At the a collision-limit estimate on r2SCAN-D4//PBE0-D3(BJ) with Lindemann falloff level, the gas-phase reaction CH2CHNCH2 → CH2CH + CH2N (remark: not checked against measurements) shows a log10 of an upper bound on the rate constant in s⁻¹ (300 °C, in 100 Pa of N2) of -12.7.